Computed values

With r2SCAN+U, we obtain for CuMnAu$_{2}$O$_{6}$ (space group C2/c) a distance between the nearest manganese and oxygen atoms of 1.86 Å, a distance between the nearest copper and oxygen atoms of 1.90 Å and a distance between the nearest gold and oxygen atoms of 1.95 Å.
With r2SCAN+rVV10, we obtain for C$_{14}$H$_{13}$Cl$_{2}$NO$_{3}$ (space group P$\bar{1}$) a m$_{e}$* at 10° from [110] of 7.2 m₀ and a m$_{e}$* at 8° from [1$\bar{1}$0] of 22 m₀.
With DFT-r2SCAN, we obtain for ZrNiIn$_{2}$ (space group Cmcm) a distance between the nearest nickel and indium atoms of 2.59 Å and a distance between the nearest zirconium and nickel atoms of 2.82 Å.
Calculations on Sc$_{4}$NiPd (space group F$\bar{4}$3m) with DFT-r2SCAN yield an interband ε$_{2}$ at 0.5 eV of 55, an interband ε$_{2}$ at 0.75 eV of 35, an interband ε$_{2}$ at 1 eV of 34, an interband ε$_{2}$ at 1.25 eV of 36, an interband ε$_{2}$ at 1.5 eV of 27 and an interband ε$_{2}$ at 2 eV of 22.
With DFT-r2SCAN, we obtain for Mg$_{3}$CoAl$_{3}$Ge$_{2}$ (space group P$\bar{6}$2m) an ε$_{1}$ at 633 nm of 16 and an imaginary permittivity ε″ at 633 nm of 29.
With DFT-r2SCAN, we obtain for Eu$_{3}$WO$_{6}$(BO$_{3}$) (space group P6$_{3}$) a distance between the nearest boron and oxygen atoms of 1.38 Å, a distance between the nearest tungsten and oxygen atoms of 1.90 Å and a distance between the nearest europium and oxygen atoms of 2.31 Å.
Calculations on Ti$_{4}$VO$_{8}$ (space group P1) with r2SCAN+U yield an E_above_hull of 152 meV/atom and a mass per unit volume of 4.12 g cm⁻³.
With DFT-r2SCAN, we obtain for Ba20Ta8O39 (space group C2) a net spin moment of 0.00 μB/atom.